Simulation summary

Task: estimate the r2SCAN+rVV10 result for cubic LiCl(100)/trigonal Pd3P2S8(0001).
Answer: W_sep 0.0835 J m-2, shortest interatomic distance across the interface 3.29 Å and interface dipole (ID) 0.0133 eV

Q: What does r2SCAN+rVV10 give for cubic RuSi(100)/orthorhombic RuAl2(111)?
A: The W_sep is 3.51 J m-2, the shortest interatomic distance across the interface is 2.37 Å and the interface dipole (ID) is 0.462 eV.